First-principles data

compound	symmetry	functional	incompressibility [GPa]
AgSr	P4/mmm, No. 123	PBEsol	33